Computed values

* cinnabar (HgS), under biaxial strain of +2% in the (0001) plane: r²SCAN+D3(BJ) energy relative to the unstrained cell 1.935 meV/atom, mean in-plane stress, positive in tension 0.671 GPa
* SrOs2O6 [P-31m, No. 162]: DFT (r2SCAN) density 7.494 g/cm³, mean distance to the nearest neighbour 2.012 Å, lattice constant a 5.308 Å, lattice constant c 5.122 Å, mean distance from the Os site to its 6 nearest neighbours 1.946 Å
* W2PtIr [Amm2, No. 38], lattice fixed to that of W2PtAg: DFT (PBEsol) calculated band gap 0.00 eV
* SrMgAg [I4/mmm, No. 139]: DFT (PBEsol) lowest optical phonon at the zone centre (negative if imaginary) 69.55 cm⁻¹, resistivity from phonons at 300 K (in the basal plane) 11.34 μΩ cm, resistivity from phonons at 300 K (along c) 28.31 μΩ cm, electron-phonon coupling constant λ 0.280, electrons' mean free path at 300 K 11.54 nm